Crystal, Space group, Case, Method, Remark, Result
Sr₃BeN₂O, P4/mmm, -, MACE-MPA-0 (machine-learned potential), -, volume per atom 17.3 A^3/atom
CsRbK₂I₄, P2/m, -, DFT (r2SCAN), -, directionally averaged hole effective mass (harmonic mean) 1.210 m_e
AgH, P6₃/mmc, -, hybrid DFT (HSE06), without LO-TO splitting, highest Γ-point phonon frequency 1035 cm^-1
Ti₃Pt₂Si, P4/mmm, -, optB88-vdW, -, density of states within about 0.2 eV of the Fermi energy 0.937 states/eV per atom; Voigt–Reuss–Hill shear modulus 66.38 GPa; aggregate Young's modulus Y (VRH) 176.8 GPa; stiffness matrix element C11 282.6 GPa; stiffness matrix element C12 103.2 GPa; stiffness matrix element C13 128.0 GPa
Ti₂ZrVGe₂, P4̄m2, -, DFT-LDA, -, volume per atom 15.8 A^3/atom
CsAuH2, R-3m, -, hybrid DFT (HSE06), -, calculated E_g (direct) 4.356 eV
RbCaH2F, P4/mmm, +1.6% uniaxial strain along [100], DFT (r2SCAN), -, lattice parameter c 4.455 Å; mass density 2.669 g/cc; mean distance to the closest neighbouring atom 2.428 Å; shortest Ca–neighbor distance in the first coordination shell 2.227 Å; longest Ca–neighbour distance in the first coordination sphere 2.282 Å; mean transverse strain ε_trans -0.188 %
Nb₆MoRh, Cmmm, -, r²SCAN+SOC, -, formation energy from the elements -0.19 eV/atom